We ran r2SCAN+rVV10 on an Ag<sub>2</sub>O(110) [Pn-3m]/SrP(10-10) [P-62m] junction and found that its work of separation is 2.20 J m-2, its shortest nearest-neighbour distance across the interface is 2.32 Å and its dipole potential step across the interface is 1.33 eV.
When the Ir(111) [Fm-3m]/Al<sub>2</sub>TiO<sub>5</sub>(010) [Cmcm] interface is calculated with r2SCAN+rVV10 with HSE06 band edges (remark: this method failed a lab check: a barrier's change between two metals on one substrate), the barrier height Φ<sub>Bn</sub> is 1.28 eV and the barrier height Φ<sub>Bp</sub> is 3.45 eV.
When NiAl(001) film on GaAs(001) substrate, Be on the Ga site at the interface (0.78×10¹⁴ per cm²) is calculated with DFT-r2SCAN (remark: an idealized interface; this method failed its lab check on Si and Ge), the change in the conduction-band Schottky barrier with dopant segregation (doped − undoped) is 0.20 eV.
We ran DFT-HSE06 on P-4m2 Si3Ge(112) [diamond structure (110)] on P-4m2 InGaP2(100) [zincblende (110)], fit 2 (remark: not checked against measurements) and found that its valence band offset E<sub>v</sub>(film) − E<sub>v</sub>(substrate) is 0.36 eV and its conduction band offset E<sub>c</sub>(film) − E<sub>c</sub>(substrate) is -0.60 eV.
We ran DFT-r2SCAN on a Ti<sub>3</sub>Ga/O-terminated diamond(111) Schottky contact and found that its specific interfacial energy is -6.54 J m-2.
We ran DFT-HSE06 on the P-on-As substitutional defect at the interface of AlAs on (001)-oriented GaAs (1.56×10¹⁴ per cm²) and found that its E<sub>seg</sub> (relative to bulk GaAs) is -0.11 eV, its E<sub>seg</sub> (relative to bulk AlAs) is 0.00 eV, its E(dopant in AlAs) − E(dopant in GaAs) is -0.11 eV and its change in the band offsets of AlAs relative to GaAs is 0.00 eV.
When C49-TiSi2 on diamond(001) is calculated with r2SCAN with HSE06 band edges (remark: this method failed its lab check), the barrier height Φ<sub>Bn</sub> is 3.80 eV and the barrier height Φ<sub>Bp</sub> is 1.50 eV.
When a TiSi<sub>2</sub>(001) [Fddd]/PtS<sub>2</sub>(0001) [P-3m1] junction is calculated with r2SCAN+rVV10 (remark: this method failed a lab check: work of separation), the work of separation is 1.14 J m-2.